DFT results

Within LAK on r2SCAN geometries, an In atom (with a share of the trapped electrons; neighbours O at 2.14, 2.16, 2.17 and 2.18 Å; nearest metal In at 3.05 Å; 5.47 Å from the defect) at interstitial H (charge -1; as a hydroxyl; nearest metals In at 2.6 Å, In at 2.7 Å, In at 2.7 Å, In at 3.0 Å and In at 3.1 Å) in amorphous In-Zn oxide (In:Zn = 5:1) (remark: such values missed their lab check, which had only other elements; a learned potential made the glass; it may ionize in a larger cell; metals trap two of the electrons, and in HSE06 such forms are almost never as stable as charge +1; includes a lasting rearrangement of the glass) is found to have a quadrupole coupling C_Q of ¹¹⁵In of -91 MHz and a field-gradient asymmetry η of 0.40.
Within HSE06-D3(BJ) on r2SCAN+rVV10 geometries, a bilayer of ZrSSe (Se-Zr-S from the bottom) on ZrSSe (S-Zr-Se from the bottom) in AbC AcB stacking (stacking order: bottom → top, anions: uppercase) (remark: not checked against measurements) is found to have an electrostatic potential step (vacuum above minus below) of 62.4 mV.